Computed values

Compound & Symmetry & System & Method & Remark & Result \\
\hline
tetragonal B2Co2Y & I4/mmm & (110) single crystal, transport along [1-10], fully diffuse surface scattering (p = 0) & r2SCAN + a Boltzmann size-effect model & not checked against measurements; its bulk resistivity comes from a calculation that missed its lab check & square-wire resistivity at 295 K (5 nm wide) 56.5 μΩ cm; square-wire resistivity at 295 K (10 nm wide) 35.4 μΩ cm; square-wire resistivity at 295 K (20 nm wide) 24.6 μΩ cm \\
Cu & - & (110) single crystal, transport along [1-10], fully diffuse surface scattering (p = 0) & r2SCAN + a Boltzmann size-effect model & not checked against measurements & square-wire resistivity at 295 K (5 nm wide) 10.8 μΩ cm; square-wire resistivity at 295 K (10 nm wide) 6.51 μΩ cm; square-wire resistivity at 295 K (20 nm wide) 4.23 μΩ cm \\
L12 Ga3Sc & Pm-3m & J ⟂ [001] within the (110) surface plane, single crystal, Fuchs-Sondheimer-type diffuse surfaces with p = 0 & r2SCAN + a Boltzmann size-effect model & not checked against measurements; its bulk resistivity comes from a calculation that missed its lab check & square-wire resistivity at 295 K (5 nm wide) 28.8 μΩ cm; square-wire resistivity at 295 K (10 nm wide) 20.8 μΩ cm; square-wire resistivity at 295 K (20 nm wide) 16.6 μΩ cm \\
CsCl-type AlIr & - & grain-boundary-free, perfectly rough surfaces (p = 0), orientationally averaged & r2SCAN + a Boltzmann size-effect model & not checked against measurements; its bulk resistivity comes from a calculation that missed its lab check & square-wire resistivity at 295 K (5 nm wide) 53.0 μΩ cm; square-wire resistivity at 295 K (10 nm wide) 29.9 μΩ cm; square-wire resistivity at 295 K (20 nm wide) 17.7 μΩ cm; square-wire resistivity at 295 K (50 nm wide) 9.64 μΩ cm \\
cubic Cu4MgY & F-43m & J ⟂ [10-1] within the (111) surface plane, single crystal, Fuchs-Sondheimer-type diffuse surfaces with p = 0 & r2SCAN + a Boltzmann size-effect model & not checked against measurements; its bulk resistivity comes from a calculation that missed its lab check & square-wire resistivity at 295 K (5 nm wide) 42.7 μΩ cm; square-wire resistivity at 295 K (10 nm wide) 27.5 μΩ cm; square-wire resistivity at 295 K (20 nm wide) 20.0 μΩ cm \\
ε1-Cu3Ge & Pmmn & orientation-averaged, single crystal, fully diffuse surfaces, a < b & PBEsol + a Boltzmann size-effect model & not checked against measurements; its bulk resistivity comes from a calculation that missed its lab check & square-wire resistivity at 295 K (5 nm wide) 26.5 μΩ cm; square-wire resistivity at 295 K (10 nm wide) 16.9 μΩ cm; square-wire resistivity at 295 K (20 nm wide) 12.1 μΩ cm; square-wire resistivity at 295 K (50 nm wide) 9.23 μΩ cm \\
orthorhombic BPd2 & Pnnm & J ⟂ [001] within the (010) surface plane, single crystal, Fuchs-Sondheimer-type diffuse surfaces with p = 0 & r2SCAN + a Boltzmann size-effect model & not checked against measurements; its bulk resistivity comes from a calculation that missed its lab check & square-wire resistivity at 295 K (5 nm wide) 38.6 μΩ cm; square-wire resistivity at 295 K (10 nm wide) 23.6 μΩ cm; square-wire resistivity at 295 K (20 nm wide) 16.2 μΩ cm \\
B2 AlSc & - & grain-boundary-free, perfectly rough surfaces (p = 0), orientationally averaged & RPBE + a Boltzmann size-effect model & not checked against measurements; its bulk resistivity comes from a calculation that missed its lab check & square-wire resistivity at 295 K (5 nm wide) 55.0 μΩ cm; square-wire resistivity at 295 K (10 nm wide) 35.6 μΩ cm; square-wire resistivity at 295 K (20 nm wide) 25.8 μΩ cm; square-wire resistivity at 295 K (50 nm wide) 20.1 μΩ cm \\
AlB2-type B2V & P6/mmm & (10-11) single crystal, transport along [-12-10], fully diffuse surface scattering (p = 0) & r2SCAN + a Boltzmann size-effect model & not checked against measurements; its bulk resistivity comes from a calculation that missed its lab check & square-wire resistivity at 295 K (5 nm wide) 26.4 μΩ cm; square-wire resistivity at 295 K (10 nm wide) 17.4 μΩ cm; square-wire resistivity at 295 K (20 nm wide) 12.9 μΩ cm \\
C15 Cr2Ti & - & (110) single crystal, transport along [1-10], fully diffuse surface scattering (p = 0) & r2SCAN + a Boltzmann size-effect model & not checked against measurements; its bulk resistivity comes from a calculation that missed its lab check & square-wire resistivity at 295 K (5 nm wide) 38.6 μΩ cm; square-wire resistivity at 295 K (10 nm wide) 26.5 μΩ cm; square-wire resistivity at 295 K (20 nm wide) 20.2 μΩ cm \\
LuOs2 & P63/mmc & (10-11) top surface, current in that plane and perpendicular to [-12-10], single crystal with fully diffuse surfaces & r2SCAN + a Boltzmann size-effect model & not checked against measurements; its bulk resistivity comes from a calculation that missed its lab check; the mean free path is too short for Boltzmann transport to be reliable & square-wire resistivity at 295 K (5 nm wide) 78.4 μΩ cm; square-wire resistivity at 295 K (10 nm wide) 70.3 μΩ cm; square-wire resistivity at 295 K (20 nm wide) 66.3 μΩ cm \\
hexagonal LiPd & P-6m2 & (10-11) single crystal, transport along [-12-10], fully diffuse surface scattering (p = 0) & r2SCAN + a Boltzmann size-effect model & not checked against measurements; its bulk resistivity comes from a calculation that missed its lab check & square-wire resistivity at 295 K (5 nm wide) 10.3 μΩ cm; square-wire resistivity at 295 K (10 nm wide) 6.56 μΩ cm; square-wire resistivity at 295 K (20 nm wide) 4.60 μΩ cm \\
orthorhombic B2CoMo2 & Immm & (101) single crystal, transport along [11-1], fully diffuse surface scattering (p = 0) & r2SCAN + a Boltzmann size-effect model & not checked against measurements; its bulk resistivity comes from a calculation that missed its lab check & square-wire resistivity at 295 K (5 nm wide) 47.7 μΩ cm; square-wire resistivity at 295 K (10 nm wide) 35.1 μΩ cm; square-wire resistivity at 295 K (20 nm wide) 28.9 μΩ cm \\
hexagonal Pd2Si & P-62m & J ⟂ [11-20] within the (0001) surface plane, single crystal, Fuchs-Sondheimer-type diffuse surfaces with p = 0 & r2SCAN + a Boltzmann size-effect model & not checked against measurements; its bulk resistivity comes from a calculation that missed its lab check; the phonons aren't converged & square-wire resistivity at 295 K (5 nm wide) 74.9 μΩ cm; square-wire resistivity at 295 K (10 nm wide) 49.0 μΩ cm; square-wire resistivity at 295 K (20 nm wide) 36.2 μΩ cm \\
hexagonal CHf2Pb & P63/mmc & J ⟂ [11-20] within the (0001) surface plane, single crystal, Fuchs-Sondheimer-type diffuse surfaces with p = 0 & r2SCAN + a Boltzmann size-effect model & not checked against measurements; its bulk resistivity comes from a calculation that missed its lab check & square-wire resistivity at 295 K (5 nm wide) 26.0 μΩ cm; square-wire resistivity at 295 K (10 nm wide) 19.3 μΩ cm; square-wire resistivity at 295 K (20 nm wide) 15.8 μΩ cm \\
Cr3Si-type Mo3Sn & - & grain-boundary-free, perfectly rough surfaces (p = 0), orientationally averaged & r2SCAN + a Boltzmann size-effect model & not checked against measurements; its bulk resistivity comes from a calculation that missed its lab check & square-wire resistivity at 295 K (5 nm wide) 36.3 μΩ cm; square-wire resistivity at 295 K (10 nm wide) 26.6 μΩ cm; square-wire resistivity at 295 K (20 nm wide) 21.9 μΩ cm; square-wire resistivity at 295 K (50 nm wide) 19.2 μΩ cm \\
orthorhombic GeSc & Cmcm & J ⟂ [100] within the (001) surface plane, single crystal, Fuchs-Sondheimer-type diffuse surfaces with p = 0 & r2SCAN + a Boltzmann size-effect model & not checked against measurements; its bulk resistivity comes from a calculation that missed its lab check & square-wire resistivity at 295 K (5 nm wide) 111 μΩ cm; square-wire resistivity at 295 K (10 nm wide) 69.7 μΩ cm; square-wire resistivity at 295 K (20 nm wide) 49.8 μΩ cm \\
AuCu3-type LaSn3 & - & (110) single crystal, transport along [001], fully diffuse surface scattering (p = 0) & r2SCAN + a Boltzmann size-effect model & not checked against measurements; its bulk resistivity comes from a calculation that missed its lab check; the lattice has imaginary phonons at 295 K in one or more functionals & square-wire resistivity at 295 K (5 nm wide) 47.0 μΩ cm; square-wire resistivity at 295 K (10 nm wide) 36.5 μΩ cm; square-wire resistivity at 295 K (20 nm wide) 31.4 μΩ cm \\
tetragonal Hf2Si & I4/mcm & grain-boundary-free, perfectly rough surfaces (p = 0), orientationally averaged & r2SCAN + a Boltzmann size-effect model & not checked against measurements; its bulk resistivity comes from a calculation that missed its lab check & square-wire resistivity at 295 K (5 nm wide) 81.1 μΩ cm; square-wire resistivity at 295 K (10 nm wide) 54.1 μΩ cm; square-wire resistivity at 295 K (20 nm wide) 40.2 μΩ cm; square-wire resistivity at 295 K (50 nm wide) 32.0 μΩ cm \\
LaPd & Cmcm & (111) top surface, current along [1-10], single crystal with fully diffuse surfaces & r2SCAN + a Boltzmann size-effect model & not checked against measurements; its bulk resistivity comes from a calculation that missed its lab check & square-wire resistivity at 295 K (5 nm wide) 68.0 μΩ cm; square-wire resistivity at 295 K (10 nm wide) 47.9 μΩ cm; square-wire resistivity at 295 K (20 nm wide) 38.2 μΩ cm \\
hexagonal NRe3 & P-6m2 & (0001) single crystal, transport along [11-20], fully diffuse surface scattering (p = 0) & r2SCAN + a Boltzmann size-effect model & not checked against measurements; its bulk resistivity comes from a calculation that missed its lab check & square-wire resistivity at 295 K (5 nm wide) 33.1 μΩ cm; square-wire resistivity at 295 K (10 nm wide) 24.8 μΩ cm; square-wire resistivity at 295 K (20 nm wide) 20.6 μΩ cm \\
hexagonal CPbTi2 & P63/mmc & (0001) single crystal, transport along [11-20], fully diffuse surface scattering (p = 0) & r2SCAN + a Boltzmann size-effect model & not checked against measurements; its bulk resistivity comes from a calculation that missed its lab check & square-wire resistivity at 295 K (5 nm wide) 29.5 μΩ cm; square-wire resistivity at 295 K (10 nm wide) 21.9 μΩ cm; square-wire resistivity at 295 K (20 nm wide) 18.1 μΩ cm \\
LiIrIn2 & Fm-3m & (111) top surface, current in that plane and perpendicular to [10-1], single crystal with fully diffuse surfaces & r2SCAN + a Boltzmann size-effect model & not checked against measurements; its bulk resistivity comes from a calculation that missed its lab check & square-wire resistivity at 295 K (5 nm wide) 27.8 μΩ cm; square-wire resistivity at 295 K (10 nm wide) 18.2 μΩ cm; square-wire resistivity at 295 K (20 nm wide) 13.4 μΩ cm \\
Ti2AlC MAX phase & P63/mmc & (0001) top surface, current along [11-20], single crystal with fully diffuse surfaces & r2SCAN + a Boltzmann size-effect model & not checked against measurements; its bulk resistivity comes from a calculation that missed its lab check & square-wire resistivity at 295 K (5 nm wide) 28.2 μΩ cm; square-wire resistivity at 295 K (10 nm wide) 18.0 μΩ cm; square-wire resistivity at 295 K (20 nm wide) 12.8 μΩ cm \\